Computed values

compound	symmetry	case	functional	remark	result
amorphous In-Zn-O with In:Zn = 1:5	-	O atom (bonded to 2 In and 2 Zn; 3.10 Å from the defect) at an O vacancy (charge +2; the missing O was bonded to 2 In and 2 Zn; nearest metals In at 2.4 Å, In at 2.5 Å, Zn at 2.6 Å, Zn at 2.6 Å and Zn at 3.4 Å)	LAK on r2SCAN geometries	such values missed their lab check; a learned potential made the glass	C_Q(¹⁷O) 2.49 MHz
Ni atom adsorbed on the Al-terminated NiAl(100) surface	-	-	optB88-vdW//rev-vdW-DF2	the same calculation in rev-vdW-DF2 missed its lab check	ΔE$_f$ (reference: Ni(s)) -0.28 eV
wurtzite aluminum nitride	No. 186	Re substitutional on Al, net spin 1 μB at charge +3 and 2 μB at charge +2	HISS	-	total mass-weighted distortion ΔQ (+3/+2) 1.31 amu^½ Å; ΔR$_{max}$ between charge states +3 and +2 0.08 Å
capacitor at V = 0 (film: wurtzite Al$_{0.67}$Sc$_{0.33}$N (0001), both electrodes: TiN (111) with Ti termination)	-	8 cation planes thick, ordered alloy with zigzag chains of the rarer cation, rock-salt TiN strained to fit the film, abrupt single-domain model, polarized from bottom to top, with one added H atom in the top electrode, one per 55 Å², neutral cell	r2SCAN+rVV10	not checked against measurements; the electrode is strained by up to 5.6%	relaxed nearest-neighbor H–Ti distance for the added H 1.69 Å; relaxed nearest-neighbor H–N distance for the added H 1.89 Å
amorphous In-Ga-O with In:Ga = 3:1	-	O atom (bonded to 4 In; 2.80 Å from the defect) at an O vacancy holding two H (charge 0; as two H on metals; the missing O was bonded to 4 In; nearest metals In at 2.2 Å, In at 2.2 Å, In at 2.2 Å, In at 2.4 Å and In at 3.7 Å)	HSE06 on r2SCAN geometries	such values missed their lab check; a learned potential made the glass	C_Q(¹⁷O) -2.47 MHz
N migration at Rh(100) (toward the bulk)	-	the most weakly bound atom of an adsorbed layer of 5.2 N atoms/nm² (3 per cell), with the others left on the surface, from its most stable site up to 2.15 Å deep to that 2.15 to 4.3 Å deep	BEEF-vdW on rescaled rev-vdW-DF2 geometries	not checked against measurements	E$_a$ (overall, without ZPE) 1.82 eV
rhombohedral LAO	-	Sr substitutional on La, net spin 1 μB at charge 0 and 0 μB at charge -1	HSE06 + one-dimensional multiphonon theory	from an extrapolated curve; other routes probably dominate; such values missed their lab check badly, and real capture can be far faster	hole-capture cross section of the -1 charge state at 300 K, direct multiphonon process 3.3e-15 cm²; hole-capture cross section of the -1 charge state at 150 K, direct multiphonon process 1.5e-15 cm²; hole-capture cross section of the -1 charge state at 450 K, direct multiphonon process 5e-15 cm²; direct multiphonon hole capture coefficient at 300 K for the defect in charge state -1 2.4e-08 cm³/s; thermal activation energy of σ$_p$ near 300 K, hole capture by the defect in charge state -1 0.03 eV
Si0.5Ge0.5(100)-(2×1), with one F on each dimer atom	-	etch step F(g) → F (on the site's own Ge), with the surface's Ge-Si and Ge-F parted, and Si-F formed (the first reaction of F• near the Ge-Si back bond of (*Si)GeF3; once the site has reacted with 2 F2), at a site where one Ge atom starts bonded to F at 1.70, F at 1.75, F at 1.75, F at 2.28, Si at 2.37 Å, 1.22 nm² cell	r2SCAN+rVV10	not checked against measurements; one random arrangement of the alloy	reaction energy referenced to the separated reactants -3.74 eV
OCHCC(O)O(ads) on Ir(100)	-	-	rev-vdW-DF2	-	d$_{min}$(O–Ir), adsorbate O to surface Ir 2.12 Å; d$_{min}$(C–Ir), adsorbate C to surface Ir 2.02 Å; longest O–C bond in the adsorbed species 1.41 Å; intra-adsorbate C–H bond length 1.10 Å; maximum C-C bond length within the adsorbate 1.50 Å
amorphous Ga-Zn-O with Ga:Zn = 1:2	-	Zn atom (bonded to 4 O; 3.77 Å from the defect) at interstitial H (charge +1; as a hydroxyl; nearest metals Zn at 2.3 Å, Zn at 2.4 Å, Ga at 2.5 Å, Zn at 2.8 Å and Zn at 3.0 Å)	LAK on r2SCAN geometries	such values missed their lab check; a learned potential made the glass	⁶⁷Zn quadrupolar coupling constant C_Q 21.9 MHz
oxygen vacancy near the GeO$_2$/Ge(001) interface	-	2.7 Å into the amorphous GeO2 from interface 1, at a site bonded to 2 Ge	HISS	one site in one model; shallow levels aren't counted; includes a wider rearrangement of the stack; its rebonding leaves an atom further out short of a bond	preferred charge state for a Fermi level at the Ge valence-band edge 0.00 e; stable charge state with the Fermi level at the conduction band minimum of Ge -2 e
o-Hf$_{0.5}$Zr$_{0.5}$O$_2$(100) on a-SiO$_2$	-	O atom (bonded to 2 Si at 1.61 to 1.66 Å with an angle of 122°; 4.2 Å from the defect's centre; 1.6 Å into the amorphous SiO2 from the interface) at an O vacancy (charge +2; 0.4 Å into the orthorhombic Hf0.5Zr0.5O2 from the interface) in a stack	PBEsol ΔSCF on HSE06 geometries	atoms' shifts narrowly missed their lab check; one small model of the interface; the alloy is an ordered stand-in	ΔBE (O 1s, same atom, with defect minus without) 2.48 eV; O 1s core-level shift in the initial-state approximation, with respect to the same atom in the absence of the defect 1.95 eV; O 1s chemical shift due to final-state effects, relative to the same atom in the defect-free system 0.53 eV